{"compound": "monolayer MoS2, with one top S in 16 missing", "system": "etch step Cl2(g) → Cl (held as an anion, near the surface but with no covalent bond to it) + Cl (on 3 Mo) (Cl2 breaking its Cl-Cl bond), in-plane cell area of 1.40 nm²", "method": "RPBE//r²SCAN+rVV10", "remark": "not checked against measurements", "reaction energy (from the separated reactants to the product) [eV]": -1.24}
{"compound": "amorphous Si3N4, surface groups: 4.3 NH2/nm² + 4.3 NH/nm²", "system": "reaction [C2H3O2]* + MoOF4 → F* + [C2H3O2]MoOF3 at a full inhibitor layer of acetic acid (bound by AcOH + NH2* → C2H3O2* + NH3; 4.3 per nm²), supercell area of 1.16 nm²", "method": "rev-vdW-DF2//r²SCAN+rVV10", "remark": "not checked against measurements; its edge-sharing tetrahedra may be unusually reactive; one patch of a glass that a learned potential made; the slab has a lower form", "reaction energy (from the separated reactants to the separated products) [eV]": -0.17}
{"compound": "bare bixbyite In2O3(111)", "system": "ligand transfer O* + BBr3 → O-BBr2* + Br*, which hands Br to a top In atom (originally bonded to 5 O), 1.78 nm² cell", "method": "r²SCAN+rVV10", "remark": "not checked against measurements; the ligand ends on another atom", "reaction energy (from the separated reactants to the product) [eV]": -1.89, "reaction energy (from the separated reactants to the product, at the best site found) [eV]": -3.48}
{"compound": "bare Mo(110) surface", "system": "reaction HCOOH → CHO2* + H* (by C-H scission), supercell area of 1.12 nm²", "method": "r²SCAN+rVV10", "remark": "not checked against measurements", "reaction energy (from the separated reactants to the adsorbed products) [eV]": -2.39}
{"compound": "elementary step CCHCHCCCHO* + O* → CCHCHCCCO* + OH* on Ir(211)", "method": "r²SCAN+rVV10//rev-vdW-DF2", "remark": "not checked against measurements", "reaction energy (each species adsorbed separately) [eV]": 0.09}
{"compound": "bare Ru(0001)", "system": "reaction RuO4 → RuO3* + O* at a full inhibitor layer of methanesulfonic acid (bound by MeSO3H → CH3SO3* + ½ H2; 5.7 per nm²), less one molecule per cell,, 1.57 nm² cell", "method": "optB88-vdW//r²SCAN+rVV10", "remark": "not checked against measurements; its electronic state is in doubt; the inhibitors move aside, over an unknown barrier", "reaction energy (from the separated reactants to the adsorbed products) [eV]": -2.97}
{"compound": "bare W(110)", "system": "reaction HfCp(NMe2)3 → C11H22HfN3* + H* (by C-H scission; HfCp(NMe2)3 = (cyclopentadienyl)tris(dimethylamido)hafnium) at a full inhibitor layer of 1-hexyne (bound by BuCCH → C6H9* + ½ H2; 5.4 per nm²), less one molecule per cell,, 1.48 nm² cell", "method": "optB88-vdW//r²SCAN+rVV10", "remark": "not checked against measurements; a product has no bond to the surface, and might desorb", "reaction energy (from the separated reactants to the adsorbed products) [eV]": 0.11}
{"compound": "cleavage of nitrogen from surface-bound CH3N, with CH3 and N both staying adsorbed, on NbSi2(10-12) terminated by silicon", "method": "RPBE//rev-vdW-DF2", "remark": "not checked against measurements; the surface itself rearranges", "reaction energy (each species adsorbed separately) [eV]": -0.29}
{"compound": "amorphous SiO2 with 4.1 OH per nm²", "system": "reaction [C2H3O2]* + Ru(dmbd)(CO)3 → [C2H3O2]Ru(dmbd)(CO)2* + CO (Ru(dmbd)(CO)3 = tricarbonyl(2,3-dimethylbutadiene)ruthenium) at a full inhibitor layer of acetic acid (bound by AcOH + OH* → C2H3O2* + H2O; 3.4 per nm²), 1.45 nm² cell", "method": "rev-vdW-DF2//r²SCAN+rVV10", "remark": "not checked against measurements; one patch of a glass that a learned potential made; the slab has a lower form", "reaction energy (from the separated reactants to the adsorbed products) [eV]": 0.67, "reaction energy (from the separated reactants to the separated products) [eV]": 0.84}
{"compound": "the reaction Ru(dmbd)* → Ru(CH3C(CH2)C(CH2)CH2)* + H* on Al-terminated RuAl(100)", "system": "dmbd: 2,3-dimethylbutadiene", "method": "r²SCAN+rVV10//rev-vdW-DF2", "remark": "this method puts whole depositions too far uphill", "reaction energy (each species adsorbed separately) [eV]": 0.75}
{"compound": "amorphous HfO2 with 6.7 OH per nm²", "system": "reaction O-H* + Ru(tmm)(CO)3 → O-Ru(CO)3(tmm·H)* (Ru(tmm)(CO)3 = tricarbonyl(trimethylenemethane)ruthenium) at a full inhibitor layer of acetylacetone (enol) (bound by Hacac + OH* → C5H7O2* + H2O; 3.3 per nm²), 1.19 nm² cell", "method": "rev-vdW-DF2//r²SCAN+rVV10", "remark": "not checked against measurements; a surface atom is drawn up, over an unknown barrier; one patch of a glass that a learned potential made", "reaction energy (from the separated reactants to the adsorbed products) [eV]": 1.83}
{"compound": "Rh(111) with a terrace Cl coverage of 4.0 nm⁻²", "system": "etch step *RhCl + *Cl → RhCl2(g) (the Rh is an adatom, and takes Cl from the terrace), cell area 0.99 nm²", "method": "rev-vdW-DF2//r²SCAN+rVV10", "remark": "not checked against measurements; its electronic state is in doubt; r2SCAN+rVV10's magnetism here may be an artefact", "reaction energy (to the adsorbed products, before desorption) [eV]": -0.27, "reaction energy (to the adsorbed product in its lowest form found) [eV]": -0.47}
{"compound": "TiNI(a) → TiI(a) + N(a) step on the TiN(100) slab with a terminating layer of N and Ti atoms", "method": "optB88-vdW//rev-vdW-DF2", "remark": "this method puts whole depositions too far uphill", "reaction energy (each species adsorbed separately) [eV]": 3.06}
{"compound": "Mo(OH)* + H* → Mo* + H2O* on the silicon-terminated (112) surface of tetragonal MoSi2", "method": "optB88-vdW//rev-vdW-DF2", "remark": "this method puts whole depositions too far uphill", "reaction energy (each species adsorbed separately) [eV]": 1.68}
{"compound": "a-Si:H (10% H, H12Si108 cell)", "system": "reaction Si-Si + H2O → Si-OH + H-Si of one molecule with one Si-Si bond, avg. over 3 typical bond sites", "method": "PBE0-D3(BJ) on r²SCAN+rVV10 geometries", "remark": "the same calculation in r2SCAN+rVV10 missed its lab check on reaction energies; a learned potential made the glass; some cells of the glass have a lower form; many such bonds gave no path", "reaction energy (from the free gas and the empty glass, negative if favourable) [eV]": 0.76}
{"compound": "Ta(CH3C(CH2)CH3)(CH3)3Cl(ad) → Ta(CH3)3Cl(ad) + CH3C(CH2)CH3(ad) on Al3Ta(110) (Al-terminated)", "method": "rev-vdW-DF2", "remark": "this method puts whole depositions too far uphill", "reaction energy (each species adsorbed separately) [eV]": -1.17}